Ce2UTaN6 (P21/c) was studied in r²SCAN, where its site moments (Ce) equals 0.45 μB and its site moments (U) equals 0.06 μB.

Within r²SCAN, Y2WCrC3 (Cm) is found to have a site moments (Cr) of 0.90 μB.

ZnVAs2O7 (P21/c) was studied in r2SCAN+U, where its site moments (V) equals 0.72 μB.

CuIrTeO6 (C2/c) was studied in r2SCAN+U, where its site moments (Cu) equals 0.69 μB and its site moments (Ir) equals 0.48 μB.

Within r2SCAN+U, CsMnP6O18 (P-1) is found to have a site moments (Mn) of 2.60 μB.

Tl2CrPu3O12 (C2/m) was studied in r²SCAN, where its site moments (Cr) equals 2.13 μB.

Within r2SCAN+U, Y2UPuO8 (Pmmm) is found to have a site moments (U) of 0.04 μB and a site moments (Pu) of 3.62 μB.

Yb6NpO12 (R-3) was studied in r2SCAN+U, where its site moments (Yb) equals 0.91 μB and its site moments (Np) equals 1.06 μB.

Within r2SCAN+rVV10, LiPaZrSe4 (Imma) is found to have a site moments (Pa) of 1.00 μB and a site moments (Zr) of 0.41 μB.

Within r²SCAN, V2FeNi9 (P4/mmm) is found to have a site moments (V) of 0.57 μB and a site moments (Fe) of 3.29 μB.

Within r²SCAN, ZrNb3S6 (P6322) is found to have a site moments (Zr) of 0.44 μB.

CuTiS2 (R3m) was studied in r²SCAN, where its site moments (Ti) equals 0.57 μB.